Calculated properties

rock-salt MgO with 2 Be for Mg in 16 formula units, lowest arrangement found, stress-free
functional: r²SCAN+rVV10
remark: not checked against measurements
energy with respect to 0.875 rock-salt MgO + 0.125 wurtzite BeO: 183.1 meV per formula unit